First-principles data

formula, symmetry, method, remark, magnetic moment per atom [μ_B/atom]
KCu4Se3, P4/mmm, r2SCAN, -, 0.0
Cu2ZnSiSe4, I-42m, r2SCAN, -, 0.0
W₁₆O₄₇(O₂), "P1, triclinic", r2SCAN, -, 0.0
Th₃Sb₂F₆, "P-62m, hexagonal", r2SCAN+rVV10, -, 0.0
Gd₃Ir intermetallic, "Pnma, orthorhombic", r2SCAN, -, 5.8
LuHf₂Pt₃Sn₂Bi, "I-4m2, tetragonal", r2SCAN, -, 0.0
Al₁₃TiO₇N₉, "Pm, monoclinic", r2SCAN, -, 0.0
BaYS2, R-3m, r2SCAN, -, 0.0
CaGe₄O₉, "P321, trigonal", r2SCAN, -, 0.0
K2Dy4Cu4S9, C2/m, r2SCAN, 4f moments left out, 0.0
sodium gallium selenide NaGaSe₂, "Fdd2, orthorhombic", r2SCAN+rVV10, -, 0.0
Mg₁₂TeS₁₁, "P2/m, monoclinic", r2SCAN, -, 0.0